When Bi$_{4}$Se$_{2}$S$_{3}$Te in Cm is calculated with DFT-PBE (remark: doubtful: it includes the strain energy of another functional's geometry), the energy of mixing from Bi4Se5Te and Bi4S5Te in the C2/m structure is 0.732 meV/atom.
When Bi$_{4}$SeS$_{4}$Te in Cm is calculated with DFT (LDA) (remark: doubtful: it includes the strain energy of another functional's geometry), the energy of mixing from Bi4Se5Te and Bi4S5Te in the C2/m structure is 3.367 meV/atom.